Calculated properties

r2SCAN+rVV10 predicts that the (10-11) surface of Ir₂Si₃Te₃ (No. 148) (remark: may be polar) has a surface energy γ of 1.13 J m⁻².
r2SCAN+rVV10 predicts that Cd₂Sb₂O₄IBr (No. 6) has a net magnetization of 0.00 μB per atom.
r2SCAN meta-GGA gives CsCuPTe₂Se (No. 14) a theoretical band-gap energy of 1.03 eV.
optB86b-vdW gives CsNdCuTe3 (Cmc21) a V/N of 33.6 Å^3/atom.
PBEsol, with HSE06's band energies gives InAlAs2 (R3m) (carriers: holes) a relative contribution of acoustic modes to the resistivity of holes, to the nearest 5% of 5 % and a hole density-of-states effective mass (HSE06 bands) of 0.37 m_e.
r2SCAN meta-GGA predicts that the (01-11) surface of V₂C (No. 164) has a workfunction of 4.70 eV.
TASK predicts that MgF₂ (No. 205) has a TASK-calculated energy separation between the lowest direct gap and the fundamental gap of 0.00 eV.
HSE06 hybrid DFT predicts that SrHf(BO₃)₂ (No. 148) has a theoretical minimum direct band gap of 7.19 eV.
r2SCAN meta-GGA gives Zn₂SiS₂ (No. 160) a V/N of 19.8 Å^3/atom.
r2SCAN meta-GGA gives BiVTeO₆ (No. 113) a formation energy from the elements of -1.65 eV atom⁻¹.
r2SCAN+U gives MgNi₃O₄ (No. 221) an incompressibility of 201 GPa.
r2SCAN meta-GGA gives the (201) surface of Hf₂TcB₂ (No. 127) a workfunction of 4.19 eV.
r2SCAN meta-GGA predicts that Zr₆NbS₈ (No. 225) has a formation energy from the elements of -1.60 eV atom⁻¹.
PBE0 gives pseudo-scheelite CsReO₄ (remark: without LO-TO splitting) a highest-frequency Γ mode without LO–TO splitting of 1031 1/cm.
r2SCAN meta-GGA predicts that the (11-21) surface of SrGe₄O₉ (No. 150) has a surface energy γ of 0.86 J m⁻².
Boltzmann equation in r2SCAN+U predicts that Ni₄VO₄(PO₄)F₂ (No. 4) has a r2SCAN+U coherence fraction κC/(κP + κC) at room temperature of 7 % and a mean phonon Γ/ω (r2SCAN+U, 300 K) of 1.7 %.